Within r2SCAN on HSE06 geometries, a nearest-neighbor O<sub>C</sub>–O<sub>C</sub> pair in cubic C (Fd-3m) (charge +1, spin 1/2, about Cs symmetry, nucleus: C with 4 C at 1.53 to 1.55 Å, 2.33 Å from the atom with the most spin, mean of 2 alike) (remark: in a test radical the isotropic part was over 25% off the all-electron value) is found to have a carbon-13 contact hyperfine coupling of 46.7 MHz and a dipolar ¹³C hyperfine coupling constant T (A∥ = a<sub>iso</sub> + 2T) of 4.44 MHz.

A nearest-neighbor Ge<sub>Si</sub>–O<sub>C</sub> pair in 4H-SiC (4H polytype, charge +1, spin 1/2, on the hexagonal site of C and the quasi-cubic site of Si, about Cs symmetry, nucleus: C with 3 Si at 1.87 to 1.88 Å and 1 Ge at 1.93 Å, 1.93 Å from the atom with the most spin, mean of 2 alike) was studied in PBEsol on HSE06 geometries, where its carbon-13 contact hyperfine coupling equals 4.60 MHz, its dipolar ¹³C hyperfine coupling constant T (A∥ = a<sub>iso</sub> + 2T) equals 3.56 MHz and its site spin magnetisation (Voronoi-cell integration) equals 0.040 electrons.